SrNpO2(SeO3)2 (space group P-1) / r2SCAN+U / energy of formation: -2.11 eV/atom